Computed values

C14 Laves phase Ag2K, r2SCAN-relaxed structure by HSE06 + Boltzmann transport with a constant mean free path (remark: the same calculation in r2SCAN missed its lab check) => ordinary weak-field Hall coefficient at 295 K (negative if electron-like) (field along a) -0.950 ×10⁻¹⁰ m³/C, ordinary weak-field Hall coefficient at 295 K (negative if electron-like) (field along c) -4.51 ×10⁻¹⁰ m³/C, ordinary weak-field Hall coefficient at 295 K (negative if electron-like) (averaged over directions) -2.14 ×10⁻¹⁰ m³/C